First-principles data

1. interfacial N in the Rh(111)/Ta-TaN(0001) coincidence interface (Ta-terminated TaN, WC structure type), 1 solute per 1.00 nm², 16:13 surface unit cell match, twist angle 13.9°, TaN strain 1.5% and 1.5%: PBEsol (remark: the same calculation in r2SCAN missed its lab check; an idealized interface, with no sites tried inside the TaN; the conductor would break within itself first) Rice-Wang embrittlement energy per solute atom, signed negative for embrittlers and positive for cohesion enhancers, solute ending up on the Rh fracture surface -0.12 eV
2. pseudomorphic W on Pt(111): rev-vdW-DF2 (remark: the same calculation in r2SCAN+rVV10 missed its lab check on wetting) film growth energy per atom for ML 1 with unstrained bulk metal as the reference (negative sign = wetting) 0.41 eV, energy per atom to add ML 2, referenced to strain-free bulk metal 0.27 eV, energy per atom to add ML 3, referenced to strain-free bulk metal 0.36 eV, areal energy cost of depositing the first monolayer from the bulk metal (negative if favorable) 0.97 J/m², monolayer binding energy per adatom, relative to atoms in vacuum, for the first ML (> 0 if bound) 8.32 eV, energy per atom to bury the first monolayer beneath the top substrate layer -1.12 eV
3. aminated m-HfO2(001) surface with 3.8 bridging NH2 and 3.8 bridging OH groups per nm², following uptake of 5.7 HCl molecules per nm², removal of one surface atom as H2O(g), 1.05 nm² surface cell: RPBE//r2SCAN+rVV10 (remark: not checked against measurements; a rebuilt layer, which a real surface needn't reach; an upper bound; the starting surface has a lower form) removal energy at the easiest site found, with any ligands taken from the surface 1.07 eV
4. the reaction MoBr2* → MoBr* + Br* on Mo(110) precovered with 23.2 B per nm², 1.12 nm² cell: harmonic transition-state theory on RPBE//rev-vdW-DF2 (remark: no saddle, as the path falls straight to the products) lg(k_fwd/s⁻¹) at 200 °C 13.0, lg(k_fwd/s⁻¹) at 300 °C 13.1, lg(k_fwd/s⁻¹) at 400 °C 13.1, lg(k_rev/s⁻¹) at 300 °C, site-normalised, unit coverages 8.6
5. 4H-silicon carbide, vanadium dopant on a Si site, at the k site of Si, total magnetic moment 0 μ_B for q = +1 and 1 μ_B for q = 0: HISS (remark: this method missed its lab check) (+/0) thermodynamic transition level above the valence band edge 1.00 eV, (+/0) thermodynamic transition level below the conduction band edge 2.68 eV
6. initially bare InP(110), after adsorbing 16.3 Cl per nm², 1.47 nm² cell: r2SCAN+rVV10 (remark: a rebuilt layer, which a real surface needn't reach) average Bader charge before modification on lifted surface P bonded to 1 added Cl -0.82 e, final mean Bader charge on lifted surface P with 1 bonds to added Cl 0.52 e, mean d(P–In) of intact back bonds before modification (lifted surface P bearing 1 added Cl) 2.509 Å, avg. P–In backbond length, post-modification (intact bonds only, raised surface P with 1 added Cl attached) 2.546 Å
7. the reaction SiHI* → SiI* + H* on Si/Ti-terminated C54-TiSi2(131) (axes a < b < c): harmonic transition-state theory on optB88-vdW//rev-vdW-DF2 (remark: the same calculation in rev-vdW-DF2 missed its lab check on barriers) lg(k_fwd/s⁻¹) at 200 °C 7.1, lg(k_fwd/s⁻¹) at 300 °C 8.3, lg(k_fwd/s⁻¹) at 400 °C 9.1
8. cod adlayer on Pt(111), 1.29 nm² cell, cod: 1,5-cyclooctadiene: r2SCAN+rVV10//rev-vdW-DF2 (remark: not checked against measurements; a forced packing, past saturation) mean adsorption energy per adsorbate at 3.9 per nm² (negative values mean binding) -1.56 eV, mean adsorption energy per adsorbate at 4.7 per nm² (negative values mean binding) 0.00 eV
9. otherwise unpassivated Si(001)-(2×1) with Ge in the topmost layer, reaction H* + H* → H2(g) (recombinative desorption) at the two atoms of one dimer (Ge-H and Ge-H), 2.36 nm² surface cell: RPBE//r2SCAN+rVV10 (remark: r2SCAN+rVV10 missed its lab check on barriers; a higher saddle may lie on the way; other bonds change too; the surface rearranged as it relaxed) activation energy 1.81 eV, ΔE‡_rev (adsorbed products) 1.01 eV
10. atomic O overlayer on the Co-Si co-terminated (110) face of CoSi2, surface cell area 1.21 nm²: rev-vdW-DF2 (remark: not checked against measurements) E_f per adsorbate at 0.8 nm⁻² (average, referenced to O2(g)) -3.74 eV, E_f per adsorbate at 2.5 nm⁻² (average, referenced to O2(g)) -3.71 eV, E_f per adsorbate at 4.9 nm⁻² (average, referenced to O2(g)) -3.70 eV
11. aqueous [Pt(C5H7O2)(H2O)2]⁺, square planar, singlet, ligand bound by 2 carbonyl O; ligand, in any protonation state: acetylacetonate: ωB97M-V/SMD//B3LYP-D4 with no outer waters highest occupied orbital eigenvalue εH -9.144 eV, lowest unoccupied molecular orbital (LUMO) energy (state may be diffuse) 0.339 eV, implicit solvation energy -254.8 kJ mol⁻¹, dipole moment about the center of mass 3.13 D
12. the gas-phase dissociative ionization e⁻ + HCOOMe → O2CH⁺ (rearranged) + CH3 + 2 e⁻, parent molecule: methyl formate: r2SCAN-D4//ωB97X-D3(BJ) minimum energy thermochemically required for the reaction at 0 K 11.15 eV
13. initially bare ZrO2(-111) (monoclinic phase), 6.8 O/nm² exchanged, 2 F in for every O out, 1.33 nm² surface cell: r2SCAN+rVV10 total number of ruptured back bonds in the cell 0.0
14. Ru (ruthenium) [P63/mmc, No. 194], P_i defect, PH3 and H2 partial pressures of 1 bar each, compound formation neglected: r2SCAN (remark: not checked against measurements; the small cell strains the interstitial, raising its energy) base-10 logarithm of the solid solubility of phosphorus at 100 °C in atoms per matrix atom -44.5, base-10 logarithm of the solid solubility of phosphorus at 400 °C in atoms per matrix atom -24.6, base-10 logarithm of the solid solubility of phosphorus at 800 °C in atoms per matrix atom -15.2
15. NiAl (nickel monoaluminide) [Pm-3m, No. 221], Sn_Al defect, Δμi ≤ 0 and vacancy E_f ≥ 0 as the only bounds on the rich limits, no limits from other compounds: PBEsol on r2SCAN geometries (remark: not checked against measurements) heat of solution of bulk tin at the Ni-rich limit 0.13 eV, heat of solution of bulk tin at the Al-rich limit 1.25 eV
16. β-Si3N4(0001) with 6.0 OH/nm² and 6.0 NH/nm², reaction O-H* + HfCp(OMe)3 → O-Hf(C5H5)(OMe)2* + MeOH (HfCp(OMe)3 = (cyclopentadienyl)trimethoxohafnium), at a gas pressure of 10 Pa, in a 1.50 nm² simulation cell: transition-state theory on r2SCAN+rVV10 (remark: not checked against measurements; the slab has a lower form) Ea for desorption of the gaseous product (Arrhenius, 250 °C) 0.61 eV, log10 A (s⁻¹) for desorption of the gaseous product at 250 °C 17.4, log10 k in s⁻¹ for the product desorption step at 250 °C 11.6
17. rutile tin dioxide, O_i defect, net charge 0 e: r2SCAN atoms-in-molecules (AIM) charge of one oxygen atom 0.0 Å from the defect's center -0.71 e, atoms-in-molecules (AIM) charge of one oxygen atom 1.5 Å from the defect's center -0.71 e, atoms-in-molecules (AIM) charge of one tin atom 2.0 Å from the defect's center 2.58 e, atoms-in-molecules (AIM) charge of one tin atom 2.2 Å from the defect's center 2.61 e, atoms-in-molecules (AIM) charge of one oxygen atom 2.5 Å from the defect's center -1.28 e, atoms-in-molecules (AIM) charge of one oxygen atom 2.6 Å from the defect's center -1.27 e
18. InGaZnO4 (R3m) with H on 6.25% of the O sites (3.1×10²¹ cm⁻³), crystal with Ga and Zn in separate layers, periodic array of neutral dopants, site beside 1 Ga and 3 Zn, at the undoped r2SCAN lattice, no spin-orbit coupling: r2SCAN (remark: not checked against measurements) computed undoped host band gap 1.748 eV
19. rock salt Al0.83Sc0.17N with Ga on 8.33% of the cation sites, stress-free, one quasi-random Al36Sc8Ga4N48 cell: r2SCAN+rVV10 (remark: this method missed its lab check) total energy difference with respect to the wurtzite phase 255.7 meV per formula unit
20. Mn at the coincidence boundary between Cu (111) and hexagonal wurtzite AlN (000-1) terminated by N, 1 solute per 0.72 nm², 13:9 surface unit cell match, twist angle 13.9°, AlN strain -2.2% and -2.2%: r2SCAN (remark: not checked against measurements; an idealized interface, with no sites tried inside the AlN) lowest segregation energy, referenced to a substitutional site in bulk Cu (negative values favour segregation) -1.10 eV
21. twin boundary on (32-54) in WC-type MoP: RPBE (remark: not checked against measurements) work of separation, W_sep 2.17 J/m²
22. InGaZnO4 (amorphous, quench rate = 270 K/ps), O atom (neighbours Zn at 1.89 Å (which has 4 O), Zn at 1.90 Å (4 O), In at 2.06 Å (5 O); 2.43 Å from the defect) at interstitial H (charge 0; as H on metal; nearest metals Zn at 1.8 Å, In at 2.1 Å, In at 2.7 Å, Ga at 3.2 Å and In at 3.5 Å): LAK on r2SCAN geometries (remark: a learned potential made the glass; the structure isn't a minimum in HSE06; this form is never the stable one in HSE06) spin-up minus spin-down s-electron count in the atomic PAW sphere 0.004 electrons, p contribution to the atom's net spin in its projector augmented-wave (PAW) sphere 0.126 electrons
23. electron ionization of gaseous MoF2(OH) with neutral loss of MoF2 to leave OH⁺ and 2 free electrons: CCSD(T)//ωB97X-D3(BJ) (remark: not checked against measurements) minimum energy thermochemically required for the reaction at 0 K 17.37 eV
24. aqueous cleavage of the Ti-N bond of Ti(NH2)3-NHTi(NH2)3 (a cluster model of a nitrogen-rich nitride of Ti) by HF2⁻, 3 added explicit waters, c(etchant) = 1 mol/L, via initial addition of the new group to the metal: ωB97M-V/SMD//B3LYP-D4 (remark: this method missed its lab check; the metal has fewer neighbors than in many solids, so may react far more easily than its film; the metal may hold too few waters; ωB97M-V's barriers on metals are below measured ones; forms with a further bridge, which can be much lower, were left out) gas-phase electronic energy component of the Gibbs free energy of activation at 25 °C -39.2 kJ mol⁻¹, continuum solvation term of the activation Gibbs energy ΔG‡ at 25 °C 95.6 kJ mol⁻¹, zero-point vibrational energy (ZPVE) contribution to the Gibbs energy of activation at 25 °C -11.9 kJ mol⁻¹, thermal enthalpy contribution to the Gibbs free energy of activation at 25 °C -0.4 kJ mol⁻¹, −TΔS contribution to ΔG‡ at 25 °C 1.4 kJ mol⁻¹